At the r²SCAN level, monoclinic KTbGeS₄ (P2₁, No. 4) shows a formation energy of -1.5 eV/atom.

At the r²SCAN level, Ti4NbN5 (I4/m) shows a formation energy of -1.8 eV/atom.

At the r²SCAN level, LiIr (Pmmn) shows a formation energy of -0.2 eV/atom.

At the PBE0 level, LuScN2 (R-3m) shows a formation energy of -1.9 eV/atom.

According to r²SCAN, BaLaGaO4 (P212121) has a formation energy of -3.0 eV/atom.

At the r2SCAN+rVV10 level, monoclinic Ag₂ZrF₇ (P2₁/c, No. 14) shows a formation energy of -2.7 eV/atom.

At the r2SCAN+rVV10 level, NaCd2In6 (P42/mnm) shows a formation energy of 0.0 eV/atom.

According to r2SCANh, rhombohedral SrCa₇Ta₁₂O₃₈ (R3, No. 146) has a formation energy of -3.2 eV/atom.